Compound  System  Functional  Remark  Result
clean Co(0001)  surface Co atom (bonded to 9 Co, and to O of the adsorbate; 0.1 Å above the adsorbate-free surface's top heavy atom; one of 3 alike) beside intact adsorbed O2, adsorbed at an areal density of 1.19/nm²  RPBE ΔSCF on r2SCAN+rVV10 geometries  its calibration, in a metal, may not carry over; at best metastable, as a reacted form is lower; about the mean of a spin-split line  binding energy of the Co 2p3/2 photoemission line (zero at the Fermi level, calibrated using one measured line) 778.23 eV
reaction GaCl2(g) + e⁻ → GaCl⁺(g) + Cl⁻(g) + e⁻  -  CCSD(T)//ωB97X-D3(BJ)  not checked against measurements  thermodynamic threshold (T = 0 K) 8.37 eV